Calculated properties

r2SCAN+U predicts that BiNiRhO6 in P42nm has a shear modulus of 73.4 GPa, a Young's modulus of 193 GPa, a Poisson ratio of 0.32, a density of 7.51 g/cm³, a hydrostatic bulk modulus of 170 GPa and a universal anisotropy index of 2.5.
r2SCAN with spin–orbit coupling gives Ba2YScO5 in Cmc21 a valence spin splitting of 3 meV and a conduction spin splitting of 0.00 meV.